First-principles data

Hf₂MgN₃ in Pnma, No. 62
functional: DFT-r2SCAN
resistivity times mean free path along worst axis: 23.9 ×10⁻¹⁶ Ω m²

EuLiAs in Pnma, No. 62
functional: DFT-r2SCAN
states at the Fermi level per eV per atom of its element (Eu 5d): 0.10
states at the Fermi level per eV per atom of its element (Eu 4f): 0.26
states at the Fermi level per eV per atom of its element (As 4s): 0.001
states at the Fermi level per eV per atom of its element (As 4p): 0.029